Calculated properties

| Formula | Space group | Functional | Calculated minimum direct energy gap [eV] |
|---|---|---|---|
| Ca5Si2N6 | C2/m | GGA-PBEsol | 2.47 |